At the PET-OMat-S+D3(BJ) (machine-learned potential) level, the neutral point defect Sn_Pt in Pt2 S10 Sn3 (P-3m1, #164) (45-site supercell, all Δμ = 0 relative to the elemental phases) shows a defect formation energy of -0.3 eV. According to PBEsol, the neutral point defect v_N (site 2 of 4) in Mo5 N8 V3 (P2/m, #10) (32-site supercell, all Δμ = 0 relative to the elemental phases) has a defect formation energy of 2.4 eV. According to r2SCAN, a neutral Ba vacancy in BaSrSiO4 (P21/m) (28-atom cell, from the pure elements) has a defect formation energy of 9.8 eV. At the HSE06 level, the neutral point defect Zn_Hf in Cu1 Hf2 Zn6 (P-3m1, #164) (27-site supercell, all Δμ = 0 relative to the elemental phases) (remark: doubtful: it includes the strain energy of another functional's geometry) shows a defect formation energy of 1.0 eV. At the r2SCAN level, the neutral point defect V_C (site 4 of 8) in C8 Si7 Ti1 (Cm, #8) (32-site supercell, all Δμ = 0 relative to the elemental phases) shows a defect formation energy of 4.4 eV. According to r2SCAN, the neutral point defect V_Pb (site 2 of 2) in Mg1 Pb2 Sn1 Te4 (P2/m, #10) (32-site supercell, all Δμ = 0 relative to the elemental phases) (remark: doubtful) has a defect formation energy of 1.2 eV. At the r2SCAN+D3(BJ)-ATM level, the neutral point defect Al_i in Ag1 Al1 Y1 (P31m, #157) (54-site supercell, all Δμ = 0 relative to the elemental phases) shows a defect formation energy of 1.8 eV. At the HSE06 level, the neutral point defect V_Pd in a sheet of Pd2 Se3 (20-atom simulation cell, Pd-rich chemical potentials) (remark: doubtful: it includes the strain energy of another functional's geometry) shows a defect formation energy of 2.9 eV. According to MACE-MPA-0 (machine-learned potential), the neutral point defect Se_i in P1 S3 Se4 Y8 (R-3m, #166) (32-site supercell, all Δμ = 0 relative to the elemental phases) has a defect formation energy of 2.5 eV. At the r2SCAN level, the neutral point defect V_Nb (4-fold site) in Ba1 Nb5 O8 (P4/m, #83) (28-site supercell, all Δμ = 0 relative to the elemental phases) shows a defect formation energy of 4.3 eV. According to PET-OMat-S (machine-learned potential), the neutral point defect V_Zn (8-fold site) in Pd1 Rh2 Zn3 (P4/mmm, #123) (24-site supercell, all Δμ = 0 relative to the elemental phases) has a defect formation energy of 2.8 eV. According to MACE-MPA-0 (machine-learned potential), the neutral point defect Fe_Pt (site 1 of 2) in Fe2 Pt3 (Fdd2, #43) (30-atom simulation cell, Pt-rich chemical potentials) has a defect formation energy of 0.7 eV.